First-principles data

crystal  space group  case  theory  remark  substitution energy E_sub [eV]
ε-CoSi  -  Fe substituting for Si (FeSi), substitution level 1/16  DFT (PBEsol)  -  1.95
CdP2  Pna2_1  Mg substituting for Cd (MgCd), substitution level 1/8  DFT-LDA  doubtful: it includes the strain energy of another functional's geometry  -0.82
SrAg2SnS3Se  P1  In substituting for Sn (InSn), substitution level 1/4  r²SCAN-L  doubtful: it includes the strain energy of another functional's geometry  -0.40
Mg4Sc3Ag  P4/mmm  Cd substituting for Sc (14-fold site), 1 in 12  r2SCAN meta-GGA  -  -0.12
cristobalite SiO2  P4_12_12  Pb substituting for Si (PbSi), substitution level 1/8  r2SCAN meta-GGA  -  7.72
TiCoSi  P-62m  Mg substituting for Co (MgCo), substitution level 1/9  r2SCAN meta-GGA  -  1.68
InAlAsSb  R3m  Zn substituting for Al, 1 in 7  SevenNet-l3i5 (machine-learned potential)  -  0.07
hexagonal La2O3  -  Se substituting for O (SeO) (6-fold site), substitution level 1/18  DFT (PBEsol)  -  2.89